DFT results

We ran HSE06+D3 on ZnCl2 (Ibam) and found that its heat of formation is -1.3 eV/atom. In experiments on ZnCl2 (phase not stated), the formation enthalpy is -415 kJ/mol, or -1.43 eV/atom (298 K).
When In4Rb9As7 (P-1) is calculated with r²SCAN+rVV10, the heat of formation is -0.6 eV/atom.
When PdCu2Te3 (P6_3/mmc) is calculated with DFT-r2SCAN, the heat of formation is -0.1 eV/atom.
We ran DFT-r2SCAN on AlHO (Cmmm) and found that its heat of formation is -1.8 eV/atom.
When TiBeC (P63/mmc) is calculated with DFT-r2SCAN, the heat of formation is -0.6 eV/atom.
When Ti4Si2N7 (P-3m1) is calculated with DFT-PBEsol, the heat of formation is -1.6 eV/atom.
When Zn3Sr3Sb4 (I-43d) is calculated with DFT-r2SCAN, the heat of formation is -0.7 eV/atom.
When SrTaS3 (Pnma) is calculated with DFT-PBEsol, the heat of formation is -1.5 eV/atom.
When CoCaO2 (R-3m) is calculated with DFT-r2SCAN, the heat of formation is -2.1 eV/atom.
When BiAgBa2 (Cmcm) is calculated with r²SCAN+rVV10, the heat of formation is -0.6 eV/atom.
When SiAs2Se4 (P2/m) (no spin) is calculated with rev-vdW-DF2, the heat of formation is -0.1 eV/atom.
We ran DFT-r2SCAN on Cs4PrDy2BiS8 (C2/m) and found that its heat of formation is -1.8 eV/atom.